Simulation summary

Calculations on Sc2Ta2N (space group C2/m) with DFT (r2SCAN) yield a mass density of 9.27 g cm⁻³, an E_hull (compound itself excluded from the hull) of 45 meV atom⁻¹, an atomization energy per atom of 6.59 eV/atom and a Fermi-level density of states of 0.77 per eV per atom. With DFT (r2SCAN), we obtain for MnSi2 (space group Fddd) a mass density of 5.29 g cm⁻³, an E_hull (compound itself excluded from the hull) of 125 meV atom⁻¹, an atomization energy per atom of 4.30 eV/atom and a Fermi-level density of states of 0.14 per eV per atom. When MnSi2 (tetragonal) is measured, the density is 5.24 g/cm³. With r2SCAN+U, we obtain for Li3MnO2F2 (space group Cc) a largest altermagnetic band splitting of 0.76 eV, a mean altermagnetic band splitting of 0.301 eV and an energy of the lowest non-altermagnetic order relative to the lowest altermagnetic order of 9.3 meV per magnetic atom. With DFT (r2SCAN), we obtain for NbWCo2 (space group R3m) (remark: the magnetic order is undecided) a largest site-resolved magnetic moment of 1.86 μB, a μ_0M_s of 0.00 T, an absolute spin polarisation at the Fermi level of 2 % and an energy of the lowest non-ferromagnetic order relative to the ferromagnetic state of -12 meV per magnetic atom. With r2SCAN+rVV10, we obtain for Si2S5 (space group P1) a cell volume per atom of 25 Å^3/atom. With r2SCAN+U, we obtain for SrFeVO5 (space group C2/c) a shear modulus G of 32 GPa and a tensile modulus of 86 GPa. With r2SCAN+U, we obtain for Y3MnO6 (space group P2_1/c) a heat of formation of -3.4 eV/atom. Calculations on LaV3O6 (space group Cmcm) with r2SCAN+U yield a largest site-resolved magnetic moment of 1.47 μB, a μ_0M_s of 0.00 T and an energy of the lowest non-ferromagnetic order relative to the ferromagnetic state of -74 meV per magnetic atom. With hybrid DFT (HSE06), we obtain for silver(I) oxide (Ag2O) (space group Fd-3m) a calculated bandgap of 2.1 eV. When Ag2O (Pn-3m) is measured, the band gap is 1.35 eV (approximate). Calculations on Ti3S4F (space group P1) with r2SCAN+rVV10 yield a cell volume per atom of 17 Å^3/atom. Calculations on Ti3TaFe2Ru6Ge4 (space group R-3m) with DFT (r2SCAN) yield a B0 of 228 GPa. Calculations on Y4C2SBrCl (space group P6_3mc) with hybrid DFT (HSE06) yield a calculated smallest direct gap of 1.32 eV. Calculations on SrBi2NiSe5 (space group P-1) with DFT (r2SCAN) yield a heat of formation of -0.8 eV/atom. Calculations on Ir2Cu2AgZn4Al (space group R-3m) with r2SCAN+rVV10 yield a mass density of 11.26 g cm⁻³, an atomization energy per atom of 3.97 eV/atom and a Fermi-level density of states of 0.239 per eV per atom. With r2SCAN+U, we obtain for TiV2O6 (space group P4_2/m) a calculated smallest direct gap of 0.86 eV. With DFT (r2SCAN), we obtain for MnNi3 (space group P6_3/mmc) a mass density of 8.54 g cm⁻³, an E_hull (compound itself excluded from the hull) of 32 meV atom⁻¹, an atomization energy per atom of 4.45 eV/atom and a Fermi-level density of states of 0.64 per eV per atom.